The (001) surface of LuSc22MoSe24S24 (P1) was studied in r²SCAN, where its surface formation energy equals 0.51 J m⁻².
NiKP3O9 (R3) was studied in r2SCAN+U+rVV10 (remark: the magnetic order is undecided), where its net spin moment equals 0.14 μB per atom.